1. trigonal Ti3C2N in P-3m1, #164: rev-vdW-DF2 density of states within about 0.2 eV of the Fermi energy 0.238 states/eV per atom
2. monoclinic CuAgHgSnSe2Te2 in C2, #5, (010)-plane biaxial strain: +1.6%: r2SCAN+D3(BJ)+SOC density of states within about 0.2 eV of the Fermi energy 0.064 states/eV per atom
3. tetragonal Hf3Te2 in I4/mmm, #139: r2SCAN density of states within about 0.2 eV of the Fermi energy 0.425 states/eV per atom
4. L10 AuCu in P4/mmm: LDA density of states within about 0.2 eV of the Fermi energy 0.274 states/eV per atom
5. Pd5Cu in P4/mmm: LDA density of states within about 0.2 eV of the Fermi energy 1.777 states/eV per atom
6. trigonal SiGe4C in P3m1, #156: PBEsol density of states within about 0.2 eV of the Fermi energy 0.099 states/eV per atom
7. YB in R-3m: r2SCAN+rVV10 density of states within about 0.2 eV of the Fermi energy 0.777 states/eV per atom, ⟨vF⟩ 3.344 10⁵ m/s
8. tetragonal Hf2Ru in I4/mmm, #139, same cell size and shape as Ti2Ru: PBEsol density of states within about 0.2 eV of the Fermi energy 0.711 states/eV per atom, ⟨vF⟩ 4.735 10⁵ m/s, unscreened plasma energy averaged over polarisation directions 6.200 eV, in-plane Drude plasma frequency 6.902 eV, c-axis Drude plasma frequency 4.477 eV, directionally averaged resistivity–mean free path product 7.505 10⁻¹⁶ Ω m²
9. rhombohedral Au2InSnSb2 in R3m, #160: OFR2 (remark: doubtful: it relaxed to a cell whose proportions differ from the given one's by over 8%) density of states within about 0.2 eV of the Fermi energy 0.405 states/eV per atom
10. tetragonal HfZrTi2As2 in I4mm, #107, P = 2.5 GPa: r2SCAN density of states within about 0.2 eV of the Fermi energy 0.462 states/eV per atom
11. NbCu2Zn3 in P4/mmm: HSE12s density of states within about 0.2 eV of the Fermi energy 0.283 states/eV per atom
12. tetragonal Hf4CO3 in P4/mmm, #123, same cell size and shape as Hf4CN3: HISS density of states within about 0.2 eV of the Fermi energy 0.334 states/eV per atom
13. tetragonal CrCu5 in P4/mmm, #123, same cell size and shape as CrNi5: PBEsol density of states within about 0.2 eV of the Fermi energy 0.489 states/eV per atom
14. cubic NbAlCo4 in F-43m, #216: PBEsol density of states within about 0.2 eV of the Fermi energy 1.230 states/eV per atom, spin polarization P close to the Fermi level -2.41 %, arithmetic mean of the Voigt and Reuss shear moduli 101.0 GPa, Hill Young's modulus EH 265.4 GPa, elastic tensor component C11 346.0 GPa, elastic tensor component C12 184.8 GPa
15. tetragonal Hf3Ag in P4/mmm, #123: optPBE-vdW density of states within about 0.2 eV of the Fermi energy 0.847 states/eV per atom
16. hexagonal BaZnGe in P6_3/mmc, #194, same cell size and shape as CaZnGe: HISS density of states within about 0.2 eV of the Fermi energy 0.043 states/eV per atom